Ca2PtGeSi2 [Fmmm]; r²SCAN; position of the reflectivity dip 440 nm; minimum reflectance of the dip 40 %